## α-cristobalite SiO2(101) with 4.9 single silanols per nm², band of the Si-O stretch of OH bonded to Hf and Si (mixed with the torsion of OH bonded to Si; 2 modes per cell) at the reacting site before the step Hf-O-H* + Ti(OMe)4 → Hf-O-Ti(OMe)3* + MeOH (earlier: HfCl4 binds at O-H and loses Cl as HCl, then H2O replaces the grafted group's Cl with OH, releasing HCl (three times)), 1.6 nm² cell
rev-vdW-DF2 results
remark: such values missed their lab check in r2SCAN+rVV10
intensity-weighted mean harmonic frequency: 821 cm^-1